First-principles data

With transition-state theory on r2SCAN+rVV10, we obtain for a single Mg atom adsorbed at an A-type, square-microfaceted step of Ag(111) (remark: this method missed its lab check on barriers; only a scale, as the barrier is under 3 kT) an intralayer hop rate per path on the terrace, 25 °C of 4e+11 s⁻¹, an intralayer hop rate per path on the terrace, 100 °C of 5.5e+11 s⁻¹, an intralayer hop rate per path on the terrace, 250 °C of 8.1e+11 s⁻¹ and an intralayer hop rate per path on the terrace, 400 °C of 1e+12 s⁻¹.